First-principles data

1. monoclinic molybdenum diarsenide (MoAs₂) in C2/m, r2SCAN structure, axes b < c < a: hybrid DFT (HSE06) product ρλ of resistivity and mean free path (constant mean free path, from the conductivity's mean over directions) 37.6 ×10⁻¹⁶ Ω m²
2. monoclinic HfO2 in P21/c, C on O's site next to Lu on Hf's site, charge +3, at a 3-fold site of O, C1 symmetry: DFT (r2SCAN) (remark: the structure may be metastable in r2SCAN) mean distance from C to 2 O neighbours (for the defect's C) 1.320 Å, net spin moment 0 μB
3. an isolated pair of neutral Mn and Sn atoms, lowest electronic state found, spin-unrestricted: scalar-relativistic r2SCAN expectation value of S² (0.3 Å apart) 0.75, expectation value of S² (0.35 Å apart) 0.75, expectation value of S² (0.4 Å apart) 0.86, expectation value of S² (0.45 Å apart) 1.59, expectation value of S² (0.5 Å apart) 0.77, expectation value of S² (0.6 Å apart) 0.76
4. RuCp2 adsorbed on TiN(111), with a full layer of O in the places of the next N, coverage 1.08 per nm², intact: r2SCAN+rVV10 (remark: an idealized termination; a bond of the surface opens) net Bader charge on the adsorbate 0.24 e, work function change on adsorption -3.33 eV
5. cubic rhodium (Rh) in Fm3̄m, Zn_Rh at the 1/2⟨110⟩ edge dislocation, Burgers vector 1/2⟨110⟩, line along ⟨112⟩, glide plane (111), one defect per 9.3 Å of line: DFT (PBEsol) distance from Zn to its nearest atom (at the core) 2.51 Å, Löwdin charge of Zn (at the core) 1.01 e, distance of its best site from the core's centre 2.5 Å, excess Voronoi volume of its best site in the clean core -2.0 %
6. aqueous oxidation of the Ge-Ge bond of GeH2(GeH3)-GeH3 (a cluster model of germanium) by H2O2 with HF, 3 further explicit waters, etchant at 1 mol/L, its parts already together, one-step oxidation: ωB97M-V/C-PCM//B3LYP-D4 (remark: this method missed its lab check; B3LYP-D4 and ωB97M-V disagree, so the saddle may be misplaced; probably too high, as this functional overestimates saddles with a long O-O bond; ωB97M-V's barriers for Ge and SiGe are far above those from measured etch rates) Gibbs energy barrier at 25 °C (largest rise from the reactants or any minimum reached first) 178.4 kJ/mol, log10 of the Eyring rate per bond in s⁻¹ (25 °C, 1 mol/L of preassociated etchant) -18.5
7. bare Ag(111) substrate, ordered monolayer of the thiol C6H6S (R-SH → RS* + ½ H2, R = phenyl), 3.47 molecules per nm², 1 per cell: rev-vdW-DF2 (remark: not checked against measurements; without the metal adatoms that real thiolates bind) reaction energy per molecule (from the uncoated surface and the gas, negative if favourable) -1.00 eV, reaction energy per area (from the uncoated surface and the gas, negative if favourable) -3.5 eV/nm²
8. AlN(0001) surface terminated by NH₂ on three quarters of the top Al and by NH₃ on the remaining quarter, reaction N-H* + HfCp2Me2 → N-Hf(C5H5)2Me* + CH4 (HfCp2Me2 = bis(cyclopentadienyl)dimethylhafnium), 1.00 nm² cell: optB88-vdW//r2SCAN+rVV10 (remark: not checked against measurements; the polar slab has an unscreened field) reaction energy (from the separated reactants to the adsorbed products) -0.60 eV, reaction energy (from the separated reactants to the separated products) -0.30 eV, reaction energy (from the separated reactants to the separated products, with the surface annealed) -0.59 eV, desorption energy of the gaseous product 0.30 eV
9. hydroxylated α-cristobalite SiO₂(101) with 4.9 single silanols per nm², reaction O-Hf(NEt2)3* + H2O + H2O → O-Hf(NEt2)2(OH)* + HNEt2 + H2O (co-reactant's ligand exchange; following O-H* + Hf(NEt2)4 → O-Hf(NEt2)3* + HNEt2; the grafted Hf is bonded to one O and one OH of the surface), 1.63 nm² cell: transition-state theory on rev-vdW-DF2//r2SCAN+rVV10 (remark: r2SCAN+rVV10 missed its lab check on barriers; a barrierless path may exist; a higher saddle may lie on the way; a lower path may exist) log10 of the rate constant of crossing the barrier in s⁻¹ (from the adsorbed state, 100 °C) 6.6, log10 of the rate constant of crossing the barrier in s⁻¹ (from the adsorbed state, 200 °C) 7.6, log10 of the rate constant of crossing the barrier in s⁻¹ (from the adsorbed state, 300 °C) 8.3, log10 of the rate constant of crossing the barrier in s⁻¹ (from the adsorbed state, 400 °C) 8.8
10. Al-doped 3C-SiC (F-43m, 4.5×10²⁰ cm⁻³, 0.926% of Si sites substituted), periodic array of neutral dopants, at the undoped r2SCAN lattice, no spin-orbit coupling: LAK on r2SCAN geometries (remark: not checked against measurements) number of free holes per dopant 1
11. gaseous Mo(CO)⁺, sextet, cation of: carbonylmolybdenum: ωB97X-D3(BJ) Hirshfeld charge on the Mo atom 0.80 e, Hirshfeld charge on the carbonyl ligand 0.20 e, Hirshfeld spin population on the Mo atom 4.75, Hirshfeld spin population on the carbonyl ligand 0.25
12. outward diffusion of O at the Al/Sc-terminated Al3Sc(111) surface, 1.1 O atoms/nm², from its most stable site 2.15 to 4.3 Å deep to that up to 2.15 Å deep: RPBE + harmonic transition-state theory on rescaled rev-vdW-DF2 geometries and vibrations (remark: not checked against measurements) log10 of the rate constant in s⁻¹ (200 °C) 11.2, log10 of the rate constant in s⁻¹ (300 °C) 11.5, log10 of the rate constant in s⁻¹ (400 °C) 11.7